{"compound": "orthorhombic PNSe", "space_group": "I2_12_12_1", "method": "DFT-PBEsol", "mean atomic volume [Å^3/atom]": 19}